Computed values

Formula & Space group & Functional & Result \\
\hline
Rh3SnH & Pm-3m & r2SCAN & ħω_p 4.01 eV; rms electron group velocity at EF 3.87 ×10⁵ m/s; ρ0 × λ 12.4 ×10⁻¹⁶ Ω m² \\
Y5CoRh4 & P4/mmm & r2SCAN & ħω_p 3.54 eV; rms electron group velocity at EF 5.05 ×10⁵ m/s; ρ0 × λ 21.9 ×10⁻¹⁶ Ω m²; minimum plasma energy ħω_p 3.44 eV; largest principal value of ωp 3.75 eV; best-axis ρλ 21.3 ×10⁻¹⁶ Ω m² \\
Ba6IrAu2 & Pnnm & r2SCAN & ħω_p 1.87 eV; rms electron group velocity at EF 3.41 ×10⁵ m/s; ρ0 × λ 51.6 ×10⁻¹⁶ Ω m²; minimum plasma energy ħω_p 1.74 eV; largest principal value of ωp 2.01 eV; best-axis ρλ 47.2 ×10⁻¹⁶ Ω m² \\
Pd6Au3Te & P2_1/m & r2SCAN & ħω_p 3.26 eV; rms electron group velocity at EF 4.10 ×10⁵ m/s; ρ0 × λ 20.6 ×10⁻¹⁶ Ω m²; minimum plasma energy ħω_p 2.45 eV; largest principal value of ωp 3.73 eV; best-axis ρλ 17.0 ×10⁻¹⁶ Ω m² \\
Li4BaAg2 & P4_2/mnm & r2SCAN & ħω_p 3.70 eV; rms electron group velocity at EF 4.62 ×10⁵ m/s; ρ0 × λ 18.0 ×10⁻¹⁶ Ω m²; minimum plasma energy ħω_p 3.66 eV; largest principal value of ωp 3.76 eV; best-axis ρλ 18.0 ×10⁻¹⁶ Ω m² \\
SrMg2Au3 & Cmcm & r2SCAN & ħω_p 4.42 eV; rms electron group velocity at EF 6.71 ×10⁵ m/s; ρ0 × λ 17.9 ×10⁻¹⁶ Ω m²; minimum plasma energy ħω_p 4.17 eV; largest principal value of ωp 4.86 eV; best-axis ρλ 15.1 ×10⁻¹⁶ Ω m² \\
LaCdTl & P6_3/mmc & r2SCAN & ħω_p 3.04 eV; rms electron group velocity at EF 4.45 ×10⁵ m/s; ρ0 × λ 25.6 ×10⁻¹⁶ Ω m²; minimum plasma energy ħω_p 2.95 eV; largest principal value of ωp 3.22 eV; best-axis ρλ 21.4 ×10⁻¹⁶ Ω m² \\
Zr4AlGeC2 & P-6m2 & r2SCAN & ħω_p 3.89 eV; rms electron group velocity at EF 5.31 ×10⁵ m/s; ρ0 × λ 17.8 ×10⁻¹⁶ Ω m²; minimum plasma energy ħω_p 3.04 eV; largest principal value of ωp 4.25 eV; best-axis ρλ 15.6 ×10⁻¹⁶ Ω m² \\
ThB6 & Pm-3m & r2SCAN & ħω_p 6.58 eV; rms electron group velocity at EF 9.02 ×10⁵ m/s; ρ0 × λ 10.5 ×10⁻¹⁶ Ω m² \\
Mg3Zn11 & Immm & r2SCAN & ħω_p 7.55 eV; rms electron group velocity at EF 11.5 ×10⁵ m/s; ρ0 × λ 10.3 ×10⁻¹⁶ Ω m²; minimum plasma energy ħω_p 7.31 eV; largest principal value of ωp 7.83 eV; best-axis ρλ 9.43 ×10⁻¹⁶ Ω m² \\
V6Rh5Pt & Immm & r2SCAN & ħω_p 3.85 eV; rms electron group velocity at EF 3.15 ×10⁵ m/s; ρ0 × λ 12.1 ×10⁻¹⁶ Ω m²; minimum plasma energy ħω_p 3.70 eV; largest principal value of ωp 4.10 eV; best-axis ρλ 11.5 ×10⁻¹⁶ Ω m² \\
Co3PtN & Pm-3m & r2SCAN & ħω_p 3.57 eV; rms electron group velocity at EF 2.43 ×10⁵ m/s; ρ0 × λ 11.2 ×10⁻¹⁶ Ω m²; current spin polarization -10 % \\
AmMgH4 & Cmc2_1 & r2SCAN & ħω_p 0.75 eV; rms electron group velocity at EF 1.86 ×10⁵ m/s; ρ0 × λ 175 ×10⁻¹⁶ Ω m²; minimum plasma energy ħω_p 0.53 eV; largest principal value of ωp 0.93 eV; best-axis ρλ 122 ×10⁻¹⁶ Ω m² \\
Fe3Co & P2/m & r2SCAN & ħω_p 6.25 eV; rms electron group velocity at EF 7.29 ×10⁵ m/s; ρ0 × λ 10.9 ×10⁻¹⁶ Ω m²; minimum plasma energy ħω_p 5.94 eV; largest principal value of ωp 6.49 eV; best-axis ρλ 9.45 ×10⁻¹⁶ Ω m² \\
Y2RhIr & P4/mmm & r2SCAN & ħω_p 3.61 eV; rms electron group velocity at EF 5.87 ×10⁵ m/s; ρ0 × λ 25.5 ×10⁻¹⁶ Ω m²; minimum plasma energy ħω_p 3.52 eV; largest principal value of ωp 3.78 eV; best-axis ρλ 22.6 ×10⁻¹⁶ Ω m² \\
Pd4CuIn3 & P4/mmm & r2SCAN & ħω_p 6.62 eV; rms electron group velocity at EF 9.31 ×10⁵ m/s; ρ0 × λ 10.8 ×10⁻¹⁶ Ω m²; minimum plasma energy ħω_p 5.99 eV; largest principal value of ωp 6.91 eV; best-axis ρλ 9.65 ×10⁻¹⁶ Ω m² \\